DFT results

1. α-cristobalite SiO2(101) with 4.9 single silanols per nm², etch step (*O)3SiF + NH3(g) → (*O)2SiF(NH2) + *OH (NH3 breaking the Si-O back bond), 1.63 nm² cell: r2SCAN+rVV10 zero-point vibrational energy (ZPVE) correction to the barrier height from the adsorbed state -0.04 eV, ΔZPE (separated reactants → TS) 0.06 eV, zero-point vibrational energy (ZPVE) correction to the pre-reaction adsorption energy 0.1 eV, ΔZPE of reaction, from isolated reactants to product 0.07 eV